Computed values

When FrLiS (francium lithium sulfide) [Cmcm, no. 63] is calculated with DD-r2SCANH, the computed bandgap energy is 4.05 eV.
When AcAgOSe [P4/nmm] (+0.5% biaxial strain in the (110) plane) is calculated with r2SCAN+D3(BJ), the E(ε) − E(0) is 0.402 meV per atom and the mean biaxial stress (tension positive) is 0.608 GPa.
We ran DFT (r2SCAN) on ordered Ga0.5Al0.5N [R-3m, no. 166] ([0001]–[1-100] shear strain: +1.5%) and found that its computed smallest valence-to-conduction band gap at the same k-point is 3.406 eV.
When Yb6NbO12 (ytterbium niobium oxide) [R-3, no. 148] is calculated with DFT (r2SCAN) (remark: doubtful: two programs disagree under PBEsol), the density of states N(E) averaged over approximately E_F ± 0.4 eV is 2.373 states/eV per atom.
We ran DFT (r2SCAN) on BeZnS2 (beryllium zinc sulfide) [P-4m2, no. 115] and found that its average electron effective mass is 0.41 m0.
We ran HISS on Al1 As1 O8 Sb1 Y1 [I-4m2, no. 119] (keeping the YScSbAsO8 lattice) and found that its computed bandgap energy is 4.14 eV.
When Nb2 Sb3 Si1 [P-4m2, no. 115] is calculated with hybrid DFT (HSE06), the computed bandgap energy is 0.00 eV.
We ran DFT (r2SCAN) on ordered CaAl1.5Ga0.5Te4 [Pm, no. 6] and found that its minimum optical phonon frequency ω_min at the Γ point (imaginary modes negative) is 29.21 cm^-1, its direction-averaged optical dielectric constant is 7.296 and its static refractive index n(0) averaged over directions is 2.701.
We ran hybrid DFT (HSE06) on the Mn-Co-Pb compound MnCo2Pb3 [Cmmm, no. 65] and found that its computed bandgap energy is 0.00 eV.
When Sn5C3 (tin carbide) [I-42m, no. 121] is calculated with PBEsol+D3(BJ) (remark: doubtful: it includes the strain energy of another functional's geometry), the formation enthalpy is 0.81 eV atom⁻¹.
We ran PET-OMat-S (machine-learned potential) on YAu2Ge2 [I4/mmm] (at 9 GPa) and found that its minimum optical phonon frequency ω_min at the Γ point (imaginary modes negative) is 40.07 cm^-1.
We ran MACE-MPA-0 (machine-learned potential) on Al2 C1 O1 [P-4m2, no. 115] (under biaxial strain of +4.5% in the (001) plane) and found that its volume is 11.7 Å3/atom.
When Ti2ZnN MAX phase (uniaxially strained by +1.2% along [1-100]) is calculated with MACE-MPA-0 (machine-learned potential), the E(ε) − E(0) is 1.252 meV per atom and the uniaxial stress (+ tensile, − compressive) is 2.498 GPa.
We ran BEEF-vdW on RbKCaH4 (rubidium potassium calcium hydride) [I4mm, no. 107] (remark: without LO-TO splitting) and found that its highest optical phonon frequency at Γ is 1118 cm^-1.
When ordered CdS0.75Te0.25 [Cm, no. 8] is calculated with N12, the minimum optical phonon frequency ω_min at the Γ point (imaginary modes negative) is 33.67 cm^-1.
We ran DFT (PBEsol) on CdHg4Se2Te3 [I-4m2] and found that its elastic stiffness constant C44 is 18.83 GPa, its Voigt-Reuss-Hill Poisson ratio ν_VRH is 0.364, its polycrystalline longitudinal sound velocity is 2.894 km/s, its polycrystalline transverse sound velocity is 1.340 km/s and its elastic Debye temperature θ_D is 141.3 K.
We ran MACE-MPA-0 (machine-learned potential) on Cu2GaS3 (copper gallium sulfide) [Cm, no. 8] and found that its highest phonon frequency at q = 0 for the cell used in the calculation is 318.1 cm^-1.
We ran rev-vdW-DF2 on Sc2TeSe [R3m] and found that its density of states N(E) averaged over approximately E_F ± 0.2 eV is 0.292 states/eV per atom and its mean magnitude of the group velocity on the Fermi surface is 2.447 10⁵ m/s.
We ran rVV10 on N1 O1 S2 [P-1, no. 2] and found that its minimum optical phonon frequency ω_min at the Γ point (imaginary modes negative) is 38.82 cm^-1.
We ran DD-PBE0 on BaSrMgMoO6 [F-43m] and found that its computed smallest valence-to-conduction band gap at the same k-point is 4.033 eV.
We ran DFT (PBEsol) on Zn4Si3GeN8 [P1] and found that its static dielectric constant κ is 9.9.
We ran HISS on LaAl2Si2 (lanthanum aluminum silicide) [P-3m1, no. 164] (under biaxial strain of +1% in the (0001) plane) (remark: without LO-TO splitting) and found that its highest optical phonon frequency at Γ is 375 cm^-1.
We ran DFT (PBEsol) on Pt2InF8 (platinum indium fluoride) [C2/m, no. 12] (under biaxial strain of +2% in the (010) plane) and found that its volume is 15.4 Å3/atom.
When InAlPSb [P2221] (on the lattice of InAlAsSb) is calculated with HSEsol, the computed smallest valence-to-conduction band gap at the same k-point is 0.823 eV.
We ran DFT (PBEsol) on the Fe-Au-Ni compound FeAuNi [I4mm, no. 107] and found that its minimum optical phonon frequency ω_min at the Γ point (imaginary modes negative) is 113.0 cm^-1.
When Bi2 S3 Sb2 [R-3m, no. 166] is calculated with r2SCAN+D3(BJ), the volume is 27.6 Å3/atom.
When ilmenite-type ZnGeO3 [R-3, no. 148] (under biaxial strain of +1.5% in the (11-20) plane) is calculated with hybrid DFT (HSE06), the computed bandgap energy is 4.24 eV.
When CaSc3N (calcium scandium nitride) [Pm-3m, no. 221] is calculated with PET-OMat-S (machine-learned potential), the bulk elastic modulus is 67 GPa.
When Sc2InN3 (scandium indium nitride) [P-3m1, no. 164] (under biaxial strain of -3.6% in the (0001) plane) is calculated with TM, the E(ε) − E(0) is 48.57 meV per atom and the mean biaxial stress (tension positive) is -18.52 GPa.
When ordered Ge0.75Si0.25 [P-4m2, no. 115] is calculated with hybrid DFT (HSE06), the computed smallest valence-to-conduction band gap at the same k-point is 1.259 eV.
We ran Hartree-Fock on ordered Mg0.5Cd0.5SiSb2 [I-4, no. 82] and found that its elastic stiffness constant C44 is 43.55 GPa, its highest phonon frequency at q = 0 for the cell used in the calculation is 374.0 cm^-1, its Voigt-Reuss-Hill Poisson ratio ν_VRH is 0.239, its polycrystalline longitudinal sound velocity is 4.646 km/s, its polycrystalline transverse sound velocity is 2.721 km/s and its elastic Debye temperature θ_D is 284.1 K.
We ran DFT (r2SCAN) on I1 Sb1 Sr2 [R-3m, no. 166] and found that its elastic Debye temperature θ_D is 176.1 K.